Simulation summary

| formula | symmetry | method | Bader partial charge averaged over Sn sites [e] | Bader partial charge averaged over Te sites [e] | Bader partial charge averaged over Se sites [e] |
|---|---|---|---|---|---|
| SnTe2Se6 | C2/m | r2SCAN+rVV10 | 1.34 | 0.89 | -0.52 |